formula	space group	functional	result
Hf4As3P	P-3m1	r²SCAN	EFG tensor eigenvalue Vzz for P 0.75 ×10²¹ V/m²; asymmetry parameter of the electric field gradient at P 0.00
O5PTa	Cc	r²SCAN	EFG tensor eigenvalue Vzz for Ta -36.9 ×10²¹ V/m²; asymmetry parameter of the electric field gradient at Ta 0.26; modulus of the tantalum nuclear quadrupole coupling e²Qq/h 2827 MHz; Ta NQR frequency ν_NQR (highest line) 602 MHz; EFG tensor eigenvalue Vzz for P 1.12 ×10²¹ V/m²; asymmetry parameter of the electric field gradient at P 0.82
Co2Ni7	P-31m	r²SCAN	EFG tensor eigenvalue Vzz for Co 3.02 ×10²¹ V/m²; asymmetry parameter of the electric field gradient at Co 0.00; modulus of the cobalt nuclear quadrupole coupling e²Qq/h 30.7 MHz; Co NQR frequency ν_NQR (highest line) 6.58 MHz
PrH2I	R-3m	r2SCAN+rVV10	EFG tensor eigenvalue Vzz for I 7.57 ×10²¹ V/m²; asymmetry parameter of the electric field gradient at I 0.00; modulus of the iodine nuclear quadrupole coupling e²Qq/h 126 MHz; I NQR frequency ν_NQR (highest line) 37.8 MHz